Simulation summary

When C₂CuRb [P4₂/mmc, tetragonal] is calculated with PBEsol+D3, the E_form is 0.42 eV atom⁻¹.
When B₄Fe₃Mn [Pmm2, orthorhombic] is calculated with PBEsol, the bulk modulus is 299 GPa.
When Cr2Pd3Pt5 [Pm] (no spin) is calculated with OFR2, the V/N is 14.2 Å³/atom.
When Hf₄S₂Se₁₀TiZr [P1, triclinic] is calculated with r2SCAN+D3(BJ), the longest Zr bond length in the first coordination shell is 2.688 Å.